Q: What does PET-MAD-S 1.6 (machine-learned potential) give for trigonal In2Ga4PSb5 [P3m1]?
A: The lowest Γ-point phonon frequency excluding acoustic modes (imaginary reported as negative) is 25.60 cm⁻¹.

Q: What does PET-OMat-S (machine-learned potential) give for Pt9AuSn2 [P4/mmm]?
A: The lowest Γ-point phonon frequency excluding acoustic modes (imaginary reported as negative) is 39.67 cm⁻¹.

Task: estimate the SevenNet-l3i5 (machine-learned potential) result for tetragonal Mo3GeSi5 [I4mm].
Answer: lowest Γ-point phonon frequency excluding acoustic modes (imaginary reported as negative) 98.96 cm⁻¹

Q: What does PET-MAD-S 1.6 (machine-learned potential) give for In8Al2N8BiSb [Pm]?
A: The lowest Γ-point phonon frequency excluding acoustic modes (imaginary reported as negative) is 31.89 cm⁻¹.